Compound & Case & Theory & Remark & Result \\
\hline
(100) ScF3 at the fivefold site & ligand transfer F* + AlCl2(CH3) → Cl* + AlFCl(CH3), which hands Cl to a top Sc atom (originally bonded to 5 F), 1.62 nm² surface cell & ωB97M-V//r²SCAN+rVV10 & not checked against measurements & ΔE of the deepest bound state found vs. the separated reactants -3.51 eV; ΔE from the most strongly bound state found to the isolated products 3.25 eV \\
F-terminated bixbyite In2O3(111) (3.4 F nm⁻²) & ligand transfer F* + BCl3 → Cl* + BFCl2, which hands Cl to a top In atom (originally bonded to 3 O and 3 F), 1.78 nm² surface cell & r²SCAN+rVV10 & not checked against measurements & ΔE of the deepest bound state found vs. the separated reactants -3.03 eV; ΔE from the most strongly bound state found to the isolated products 2.03 eV \\
GaF3(01-12) at its fivefold site & ligand transfer F* + AlCl(CH3)2 → Cl* + AlF(CH3)2, which hands Cl to a top Ga atom (originally bonded to 5 F), 2.01 nm² cell & HSE06-D3(BJ)//r²SCAN+rVV10 & not checked against measurements & ΔE of the deepest bound state found vs. the separated reactants -2.93 eV \\
F-covered monoclinic HfO2(-111), 18.3 F atoms/nm² & ligand transfer F* + TiCl4 → Cl* + TiFCl3, which hands Cl to a top Hf atom (originally bonded to 5 F and 3 O; already with 1 Cl in place of as many F), 1.31 nm² surface cell & ωB97M-V//r²SCAN+rVV10 & not checked against measurements; the starting surface has a lower form; the surface is metastable, as it has a lower form & ΔE of the deepest bound state found vs. the separated reactants -1.23 eV \\
ZnF2(110) slab & ligand transfer F* + Al(CH3)3 → CH3* + AlF(CH3)2, which hands CH3 to a top Zn atom (originally bonded to 5 F), 1.65 nm² surface cell & r²SCAN+rVV10 & not checked against measurements & ΔE of the deepest bound state found vs. the separated reactants -2.15 eV; ΔE from the most strongly bound state found to the isolated products 2.28 eV \\
five-coordinate site of α-AlF3(01-12) & ligand transfer F* + BCl3 → Cl* + BFCl2, which hands Cl to a top Al atom (originally bonded to 5 F; already with 1 Cl in place of as many F), 1.92 nm² surface cell & rev-vdW-DF2//r²SCAN+rVV10 & not checked against measurements & ΔE of the deepest bound state found vs. the separated reactants -1.13 eV \\
fluorinated β-Ga2O3(010), with 11.6 F per nm² & ligand transfer F* + SiCl(CH3)3 → Cl* + SiF(CH3)3, which hands Cl to a top Ga atom (originally bonded to 3 F and 2 O), 1.37 nm² cell & HSE06-D3(BJ)//r²SCAN+rVV10 & not checked against measurements; the surface is metastable, as it has a lower form & ΔE of the deepest bound state found vs. the separated reactants -1.92 eV; ΔE from the most strongly bound state found to the isolated products 1.09 eV \\
HfF4(100) + 1 HfF4 unit & ligand transfer F* + Sn(acac)2 → acac* + SnF(acac), which hands acac to the added Hf atom (originally bonded to 6 F), 1.52 nm² surface cell & HSE06-D3(BJ)//r²SCAN+rVV10 & not checked against measurements & ΔE of the deepest bound state found vs. the separated reactants -3.09 eV; ΔE from the most strongly bound state found to the isolated products 1.95 eV \\